DFT results

HISS predicts that an Si2=N• dangling bond near the Si3N4/Si(001) interface (0.1 angstroms inside the silicon from interface 2) (remark: one site in one model; the same calculation in HSE06 failed its lab check) has a (0/-1) charge transition level above the Si VBM of 0.19 eV. HSE06 gives a regular Si-Si bond with added 2 H near the interface of SiO2 on Si(001) (model 2) (1.9 angstroms inside the silicon from interface 1) (remark: one site in one model; one charge is only metastable; the defect moves or rebonds away from this site; this method missed its lab check) a (+2/0) charge transition level above the Si VBM of -0.76 eV and a (+1/0) charge transition level above the Si VBM of -1.76 eV.